Ca8CuIn2 in C2/m by r2SCAN -> In quadrupolar coupling constant C_Q (absolute value) 153 MHz, In NQR frequency ν_NQR (highest line) 25.1 MHz
MnFe5(PO4)6 in P1 by r2SCAN+U -> m*_DOS (electrons) 20 m_0, effective density of states in the conduction band at 300 K 2.2e+21 cm⁻³, ΔE to next CB (same spin) 0.00 eV, separation between the spin-up and spin-down conduction band minima 0.05 eV, effective mass (holes) 16 m_0, hole DOS effective mass 5.2 m_0